| formula | symmetry | functional | remark | net magnetic moment [μB per atom] |
|---|---|---|---|---|
| ZrSi | P213 | DFT (r2SCAN) | - | 0.00 |
| Lu7ThV8O24 | Pm | DFT (r2SCAN) | the magnetic order is undecided | 0.02 |
| LaAcO₃ | P3m1 | DFT (r2SCAN) | - | 0.00 |
| AgBiCu₂₃As₇S₃₂ | Cmm2 | r2SCANh | - | 0.00 |
| matlockite-type lead bromide fluoride | - | r2SCAN+rVV10 | - | 0.00 |
| InSn₂Te₂I | Cmcm | r2SCAN+rVV10 | - | 0.00 |
| vanadium(III) oxide hydroxide | I4/m | DFT-PBEsol | the magnetic order is undecided | 0.50 |
| Ti₁₁RuO₂₄ | C222 | r2SCAN+U | the magnetic order is undecided | 0.06 |
| Sc9Rh12Hg5 | Cmmm | DFT (r2SCAN) | - | 0.00 |
| strontium nickelate | P6₃22 | r2SCAN+U | - | 0.00 |
| Y₃BiO₇ | Pnma | DFT (r2SCAN) | - | 0.00 |
| W3TeO12 | P1 | DFT (r2SCAN) | - | 0.00 |
| Ir₂Sn₃Ge | R3m | DFT (r2SCAN) | - | 0.00 |
| LaTa₃W₃MoS₁₄ | P-6 | r2SCAN+rVV10 | - | 0.00 |
| Gd₇Cu₁₆TaO₃₂ | P2 | r2SCAN+U | the magnetic order is undecided | 0.41 |
| Y₆TiV₅O₂₄ | I-4m2 | r2SCAN+U | the magnetic order is undecided | 0.03 |
| NaCaPd6 | P4/mmm | DFT (r2SCAN) | the magnetic order is undecided | 0.05 |
| YAcS₃ | Pnma | r2SCAN+rVV10 | - | 0.00 |
| ScTe₂ | P-3m1 | rev-vdW-DF2 | - | 0.00 |
| Li₆₀AuNb₁₁O₆₀ | P2/m | DFT (r2SCAN) | - | 0.00 |
| CaCu2O4 | Pbcm | hybrid DFT (HSE06) | - | 0.00 |
| CsRbHf₄Zr₄N₁₀ | Pmc2₁ | r2SCAN+rVV10 | - | 0.00 |
| TiRuTe | F-43m | r2SCAN+rVV10 | - | 0.00 |
| RbSc₂Hf₄B₁₀O₂ | P3m1 | DFT (r2SCAN) | - | 0.00 |